Computed values

We ran r2SCAN on an N dangling bond (backed by two Si) near the interface of SiO2 on Si3N4 (6.0 Å into the amorphous Si3N4 from interface 2) (remark: one site in one model; one charge is only metastable; the glass itself may hold the carrier; the same calculation in HSE06 missed its lab check) and found that its +1/0 trap level above the valence band edge of amorphous Si$_3$N$_4$ is -0.66 eV.